DFT results

LDA predicts that charge-compensated Fe-doped tetragonal HfO2 (P42/nmc) with Fe on 6.25% of cation sites and vacancies on 1.56% of O sites (stress-free, Hf30Fe2O63 SQS supercell, one configuration) (remark: not checked against measurements; the tetragonal cell is distorted, and is tetragonal only on average) has an average high-frequency dielectric constant ε_∞ of 5.31.
HSE06 predicts that polar orthorhombic (Pca21) Hf0.75Zr0.25O2 (stress-free, Hf24Zr8O64 SQS supercell, one configuration) (remark: not checked against measurements) has an average high-frequency dielectric constant ε_∞ of 4.49.
r²SCAN predicts that charge-compensated Ca-doped tetragonal Hf0.5Zr0.5O2 (P42/nmc) with Ca on 3.12% of cation sites and vacancies on 1.56% of O sites (lattice-matched to the polar phase's (001) plane under 0% biaxial strain, own minimum-energy orientation, cation disorder from a single Zr16Hf15CaO63 SQS) (remark: not checked against measurements) has an average high-frequency dielectric constant ε_∞ of 4.83.
r²SCAN gives charge-compensated Er-doped tetragonal ZrO2 (P42/nmc) with Er on 6.25% of cation sites and vacancies on 1.56% of O sites (lattice-matched to the polar phase's (001) plane under -2% biaxial strain, own minimum-energy orientation, cation disorder from a single Zr30Er2O63 SQS) (remark: not checked against measurements) an average high-frequency dielectric constant ε_∞ of 5.03.